Sc6InAlN8 (Pmmm) was studied in PET-OMat-S+D3(BJ) (machine-learned potential), where its shear modulus (Hill average) equals 142.4 GPa, its Young's modulus (Hill average) equals 346.6 GPa, its Poisson's ratio (Hill average) equals 0.217, its longitudinal speed of sound in a polycrystal equals 8.965 km/s, its transverse speed of sound in a polycrystal equals 5.391 km/s and its elastic Debye temperature equals 796.0 K.

Within SevenNet-l3i5 (machine-learned potential), Cu2GaAlO4 (C2/m) is found to have a shear modulus (Hill average) of 62.33 GPa and a Young's modulus (Hill average) of 165.4 GPa.

CaHfMn4Si4 (C2/m) was studied in PET-OMat-S (machine-learned potential), where its shear modulus (Hill average) equals 69.12 GPa and its Young's modulus (Hill average) equals 177.0 GPa.

Within PET-MAD-S 1.6 (machine-learned potential), Li4AgF5 (R-3m) is found to have a shear modulus (Hill average) of 17.63 GPa, a Young's modulus (Hill average) of 49.00 GPa, an elastic constant C11 of 131.8 GPa, an elastic constant C12 of 47.32 GPa, an elastic constant C13 of 36.41 GPa and an elastic constant C33 of 163.3 GPa.